Computed values

ferroelectric orthorhombic HfO2, (Sr_Hf–Ta_Hf) defect complex, charge -2, spin 1/2, about C1 symmetry by DD-PBE0 on HSE06 geometries (remark: the electron may be partly the host's own) => summed spin population Σρ(Hf) 0.06 electrons, summed spin population Σρ(O) 0.23 electrons, summed spin population Σρ(Sr) 0.00 electrons, summed spin population Σρ(Ta) 0.70 electrons